crystal  symmetry  theory  bulk modulus B [GPa]
YScNi2Al4  Amm2, No. 38  PBEsol  105